ordered GeS0.6Se0.4 (Immm) | DFT-r2SCAN | computed band gap 0.00 eV
MnTe2 (R-3m), -1.6% (0001) biaxial strain | DFT (LDA) | magnetic moment 0.92 μB/atom
Nb2SSeTe2 (P3m1), P3m1 chemical order, 4% hetero-pairs | DFT (LDA) (remark: doubtful: it includes the strain energy of another functional's geometry) | energy relative to the P3m1 order with 8% unlike pairs 13.13 meV/atom
AsO2 (Pmna) | r²SCAN+D3(BJ) | computed band gap 0.00 eV
Cu2HgSnSTe3 (Cm) | DFT (LDA) | density of states within about 0.2 eV of the Fermi level 0.073 states/eV per atom
Ca4BiS2Cl (I4/mmm) | DFT-r2SCAN | elastic constant C13 17.98 GPa | elastic constant C33 92.62 GPa | elastic constant C44 24.31 GPa | Poisson's ratio (Hill average) 0.227 | longitudinal speed of sound in a polycrystal 4.852 km/s | transverse speed of sound in a polycrystal 2.885 km/s
Al3Cu7 (Cm), constrained to the Ni3Cu7 lattice | DFT-HSE06 | density of states within about 0.2 eV of the Fermi level 0.231 states/eV per atom
Fe2Co3Ge (P-3m1) | DFT-PBEsol | lattice constant a 3.971 Å | lattice constant c 4.902 Å | density 8.960 g/cm³ | mean distance to the nearest neighbour 2.424 Å